LAK gives Sn2GeSi9 (P3m1) (-1.2% uniaxial strain along [0001]) a calculated band gap Eg of 0.00 eV.
Tersoff (force field) predicts that GeSi2 (I4_1/amd, tetragonal) has a cell volume per atom of 20.8 Å3/atom.
HSE predicts that PdTa2Sb3 (P-4m2, tetragonal) has a wavenumber of the lowest-lying optical phonon at the Brillouin zone centre (negative if imaginary) of 75.84 cm⁻¹.
HSE predicts that Mg2Zn3S5 (I-4m2) (on the lattice of Mg2Zn3Se5) has a calculated band gap Eg of 3.03 eV.